Simulation summary

tetragonal vanadium(II) oxide (P4/nmm); LDA+SOC; density of states within about 0.2 eV of the Fermi level 0.780 states/eV per atom
tetragonal Nb2Ni(100) surface (I4/mcm), 6.2 Å slab; SevenNet-0 (machine-learned potential); surface energy 2.28 J/m2
rhombohedral Pd3Ni3In14 (R3m), point defect Pt_Ni, 1/6 substitution; r2SCAN+rVV10; density of states within about 0.4 eV of the Fermi level 0.244 states/eV per atom
Mn2Rh3Ge (Cmmm), (010) surface, 6.4 Å film; PET-OMat-S (machine-learned potential); surface energy 1.36 J/m2
orthorhombic Ag2GeSTe2(010) surface (Cmc21), 3.6 Å slab; HSE12s; electron affinity 3.53 eV
Mn3Fe3PtNi (P4mm), V substituting for Mn (next to 4 Fe, 4 Mn and 4 Ni), 1 in 12; r²SCAN (remark: doubtful: the cells may be in different spin or electronic states, so their differences needn't come from the stated change); substitution energy -2.19 eV
monoclinic NbMoWPt2Si6 (Cm); OFR2 (remark: doubtful: it includes the strain energy of another functional's geometry); formation energy -0.28 eV/atom
tetragonal YRhPO (P4/nmm); N12; density of states within about 0.2 eV of the Fermi level 0.538 states/eV per atom